First-principles data

gas-phase ion-pair formation e⁻ + SeMe(tBu) → Se(tBu)⁻ + CH3⁺ + e⁻; ωB97M-V//ωB97X-D3(BJ) (remark: not checked against measurements); thermochemical threshold at 0 K: 10.52 eV
gas-phase ion-pair formation e⁻ + BH(tBu)2 → BH(tBu)⁺ (rearranged) + tBu⁻ + e⁻; CCSD(T)//ωB97X-D3(BJ) (remark: not checked against measurements); thermochemical threshold at 0 K: 10.03 eV
gas-phase dissociative electron attachment e⁻ + Pt(CO)3(CNMe) → Pt(CO)2(CNMe)⁻ + CO, CNMe: methyl isocyanide; PBE0-D3(BJ)//ωB97X-D3(BJ) (remark: not checked against measurements); thermochemical threshold at 0 K: -0.18 eV
pyridine⁺ + NbCl5 + 2 e⁻ channel of gas-phase electron-impact ionization of NbCl5(py), py: pyridine; r2SCAN-D4//ωB97X-D3(BJ) (remark: not checked against measurements); thermochemical threshold at 0 K: 9.91 eV
the gas-phase dissociative ionization e⁻ + Sc(NH2)(OEt)2 → Sc(NH2)(OEt)⁺ + OEt + 2 e⁻; CCSD(T)//ωB97X-D3(BJ) (remark: not checked against measurements; a structure keeps a stray imaginary mode); thermochemical threshold at 0 K: 10.90 eV
gas-phase dissociative ionization e⁻ + MnCp(CO)2(PF3) → Mn(CO)2(PF3)⁺ + Cp + 2 e⁻; PBE0-D3(BJ)//ωB97X-D3(BJ) (remark: not checked against measurements; the double hybrid and the other functionals disagree); thermochemical threshold at 0 K: 11.19 eV
gas-phase ion-pair formation e⁻ + YCl3(NMe3) → YCl2(NMe3)⁺ + Cl⁻ + e⁻; ωB97M-V//ωB97X-D3(BJ) (remark: not checked against measurements); thermochemical threshold at 0 K: 7.53 eV
gas-phase dissociative ionization e⁻ + Cu(nacnac)(C2H4) → Cu(nacnac) + C2H4⁺ + 2 e⁻, nacnac: N,N'-dimethyl-2,4-pentanediiminato; B2GP-PLYP-D3(BJ)//ωB97X-D3(BJ) (remark: not checked against measurements); thermochemical threshold at 0 K: 11.76 eV
gas-phase dissociative ionization e⁻ + Sn(tBu)(NMe2)2 → Sn(tBu)(NMe2) + NMe2⁺ (rearranged) + 2 e⁻; r2SCAN-D4//ωB97X-D3(BJ) (remark: not checked against measurements); thermochemical threshold at 0 K: 7.18 eV
the gas-phase dissociative ionization e⁻ + ZnCl(NMe2) → ZnCl + NMe2⁺ (rearranged) + 2 e⁻; CCSD(T)//ωB97X-D3(BJ) (remark: not checked against measurements); thermochemical threshold at 0 K: 8.82 eV
gas-phase dissociative electron attachment e⁻ + Se(OH)(OtBu) → Se(OH)⁻ + OtBu; B2GP-PLYP-D3(BJ)//ωB97X-D3(BJ) (remark: not checked against measurements); thermochemical threshold at 0 K: 0.83 eV
the gas-phase dissociative ionization e⁻ + Y(NH2)(OiPr)2 → Y(NH2)(OiPr)⁺ + OiPr + 2 e⁻; B2GP-PLYP-D3(BJ)//ωB97X-D3(BJ) (remark: not checked against measurements); thermochemical threshold at 0 K: 10.33 eV
gas-phase dissociative ionization e⁻ + ScCl2(NMe2) → ScCl(NMe2) + Cl⁺ + 2 e⁻; CCSD(T)//ωB97X-D3(BJ) (remark: not checked against measurements); thermochemical threshold at 0 K: 18.34 eV
gas-phase dissociative electron attachment e⁻ + Mg(NMe2)2 → Mg(NMe2) + NMe2⁻; CCSD(T)//ωB97X-D3(BJ) (remark: not checked against measurements); thermochemical threshold at 0 K: 2.45 eV
gas-phase dissociative ionization e⁻ + Si(iBu)Cl3 → Si(iBu)Cl2 + Cl⁺ + 2 e⁻; CCSD(T)//ωB97X-D3(BJ) (remark: not checked against measurements); thermochemical threshold at 0 K: 17.67 eV
gas-phase dissociative electron capture by TaCl4(CF3COCHCOCF3) yielding CF3COCHCOCF3⁻ and neutral TaCl4, hfac: hexafluoroacetylacetonato; r2SCAN-D4//ωB97X-D3(BJ) (remark: not checked against measurements); thermochemical threshold at 0 K: 0.29 eV